- Nb3SnC (Cmcm), +1% (100) biaxial strain: PET-OMat-S (machine-learned potential) energy relative to the unstrained cell 2.779 meV/atom, mean in-plane stress, positive in tension 2.491 GPa
- Ge6H12N3OP (R3m): HSE06+D3 volume 14 Å³ per atom
- La2Rh4FeAs3 (P-4m2): PBEsol density 9.087 g/cm³, mean distance to the nearest neighbour 2.596 Å, lattice constant a 4.179 Å, lattice constant c 10.15 Å, mean distance from the Fe site to its 4 nearest neighbours 2.445 Å
- NbRe2S3Se3 (P3m1): r²SCAN+D3(BJ) density of states within about 0.2 eV of the Fermi level 0.779 states/eV per atom
- Mg4MnSe4Te (I-4): r²SCAN+rVV10 volume 27 Å³ per atom
- cinnabar (HgS): optPBE-vdW hole mass (harmonic mean over directions) 1.448 m_e
- ZrSn2S4Se2 (Cm), ε_[010] = +0.8%, uniaxial: r²SCAN+D3(BJ) (remark: doubtful) hole mass (harmonic mean over directions) 0.459 m_e
- Cs2SnF6 (Fm-3m): HSE06@PBE calculated band gap 8.1 eV
- In4AlN4Sb (Imm2): SevenNet-l3i5 (machine-learned potential) lowest optical phonon at the zone centre (negative if imaginary) 25.05 cm⁻¹
- Fe3Co4Pd3 (P3m1): EAM (force field) shear modulus (Hill average) 49.49 GPa, Young's modulus (Hill average) 134.0 GPa, elastic constant C11 232.1 GPa, elastic constant C12 142.6 GPa, elastic constant C13 97.76 GPa, elastic constant C33 238.5 GPa
- ordered Si2.5Ge0.5P4 (Cc): PBEsol hole mass (harmonic mean over directions) 1.614 m_e
- MnAuCu (I4mm): PET-OMat-S (machine-learned potential) elastic constant C44 71.83 GPa, Poisson's ratio (Hill average) 0.382